First-principles data

At the TPSS level, the Re_Te defect (3-fold site) in As2 Ge1 Te4 (space group No. 166) (site fraction 1/16) (remark: doubtful: it includes the strain energy of another functional's geometry) shows a substitution energy of 1.86 eV.

According to DFT-r2SCAN, the S_Br defect in Br2 Cs1 Tl1 (space group No. 166) (site fraction 1/14) has a substitution energy of 2.87 eV.

At the r²SCAN+SOC level, the Pb_Mg defect in Al2 Ga1 Mg1 Zn1 (space group No. 107) (site fraction 1/5) shows a substitution energy of 0.85 eV.

At the DFT (LDA) level, the Si_C defect (site 2 of 2) in C1 Nb1 Ti1 (space group No. 160) (site fraction 1/8) (remark: doubtful: it includes the strain energy of another functional's geometry) shows a substitution energy of 2.83 eV.

At the PET-OMAD-S (machine-learned potential) level, Ca substituting for Sr in Sr2Zn7Al (space group C222) (1 in 6) shows a substitution energy of -0.03 eV.

According to DFT-PBEsol, Lu substituting for Y (next to 1 Pt, 2 S and 3 Se) in Y4PtSe2S (space group P2/m) (1 in 16) has a substitution energy of 0.38 eV.

According to rVV10, the Ti_Sc defect (site 2 of 2) in Bi1 Sb1 Sc2 Te6 (space group No. 1) (site fraction 1/6) has a substitution energy of 1.80 eV.

According to PET-OMat-S (machine-learned potential), Mg substituting for Pt in orthorhombic PtSi (space group Pnma) (1 in 16) has a substitution energy of 1.74 eV.

At the DFT-HSE06 level, the Si_Te defect (site 2 of 4) in Bi4 Ge1 Te7 (space group No. 164) (site fraction 1/21) (remark: doubtful: it includes the strain energy of another functional's geometry) shows a substitution energy of 2.75 eV.

At the DFT-HSE06 level, the Pb_Ga defect (4-fold site) in Ga3 K1 (space group No. 22) (site fraction 1/18) (remark: doubtful: it includes the strain energy of another functional's geometry) shows a substitution energy of 1.13 eV.

At the DFT-r2SCAN level, the Mn_Co defect in Co1 Ni1 Si3 Ta1 (space group No. 160) (site fraction 1/4) shows a substitution energy of 1.03 eV.

According to DFT (LDA), the Sb_Si defect in Mo3 Si2 V3 (space group No. 155) (site fraction 1/8) (remark: doubtful: it includes the strain energy of another functional's geometry) has a substitution energy of 1.58 eV.

According to DFT-HSE06, the P_Sb defect (site 1 of 3) in Au5 Sb3 (space group No. 25) (site fraction 1/12) has a substitution energy of 0.05 eV.

At the r²SCAN+rVV10 level, the O_P defect (site 3 of 3) in Al3 Ga4 P7 (space group No. 146) (site fraction 1/21) shows a substitution energy of -0.25 eV.

At the DFT-HSE06 level, Pb substituting for Ga (site 1 of 5) in In3Ga5Sb8 (space group P3m1) (1 in 15) (remark: doubtful: the k-mesh, or the interpolation on it, may be too coarse) shows a substitution energy of 1.11 eV.

At the DFT-PBEsol level, the Se_Sb defect in Cd1 F1 Ra1 Sb1 (space group No. 129) (site fraction 1/8) (remark: doubtful) shows a substitution energy of -0.73 eV.

According to DFT-HSE06, the Pd_Mo defect in scheelite-type barium molybdate(VI) (space group No. 88) (site fraction 1/4) has a substitution energy of 11.92 eV.

According to AM05, the Ti_Sc defect (site 2 of 2) in Ga1 N4 Sc2 Y1 (space group No. 6) (site fraction 1/8) (remark: doubtful: it includes the strain energy of another functional's geometry) has a substitution energy of 0.89 eV.

At the DFT-PBEsol level, the Ga_Ge defect (next to 6 Ni and 3 Pd) in Ge1 Ni1 Pd1 (space group No. 157) (site fraction 1/9) shows a substitution energy of 0.26 eV.

According to DFT-r2SCAN, the S_Br defect in Br2 Po2 Th1 (space group No. 12) (site fraction 1/12) has a substitution energy of 0.85 eV.

At the DFT-HSE06 level, the Ag_Pd defect in palladium(IV) fluoride (PdF₄) (space group No. 109) (site fraction 1/8) shows a substitution energy of 3.16 eV.

At the DFT (LDA) level, the I_Te defect (site 2 of 3) in Sb4 Te3 (space group No. 12) (site fraction 1/18) (remark: doubtful: it includes the strain energy of another functional's geometry) shows a substitution energy of -0.32 eV.

According to DFT-HSE06, the Zn_Ag defect (site 4 of 7) in Ag13 Pd3 (space group No. 38) (site fraction 1/26) (remark: doubtful: it includes the strain energy of another functional's geometry) has a substitution energy of -0.14 eV.

At the MS-PBEl level, the Pt_Rh defect (next to 6 Lu and 3 Sn) in Lu1 Rh1 Sn1 (space group No. 157) (site fraction 1/9) (remark: doubtful: it includes the strain energy of another functional's geometry) shows a substitution energy of -0.83 eV.

According to r²SCAN+rVV10, Te substituting for W in Ba3W2O9 (space group R-3c) (1 in 4) has a substitution energy of 5.09 eV.

According to r²SCAN+rVV10, the Mg_Ti defect (site 2 of 3) in Cu3 Ti5 (space group No. 123) (site fraction 1/20) has a substitution energy of 1.03 eV.

According to PET-OMat-S (machine-learned potential), the Ti_Bi defect in bismuth indate (BiInO₃) (space group No. 161) (site fraction 1/8) has a substitution energy of -3.39 eV.

According to DFT-HSE06, the Sc_Zr defect in a sheet of Hf2 S4 Se2 Zr1 (site fraction 1/4) (remark: doubtful: it includes the strain energy of another functional's geometry) has a substitution energy of 0.77 eV.

At the DFT-HSE06 level, Mo substituting for Sc (site 3 of 3) in Sc5S6 (space group C2/m) (1 in 15) shows a substitution energy of 3.96 eV.

At the SevenNet-0 (machine-learned potential) level, the Mo_Ag defect in silver gallium ditelluride (AgGaTe₂) (space group No. 122) (site fraction 1/8) shows a substitution energy of 1.77 eV.

At the DFT-HSE06 level, the Cd_Ag defect in Ag2 Hg1 S2 Sn1 Te2 (space group No. 42) (site fraction 1/8) (remark: doubtful: it includes the strain energy of another functional's geometry) shows a substitution energy of -0.22 eV.

At the DFT-HSE06 level, Cd substituting for Al in In3GaAl2N6 (space group C2) (1 in 8) (remark: doubtful: a missing or small moment may come from starting with too little spin, or none) shows a substitution energy of 6.10 eV.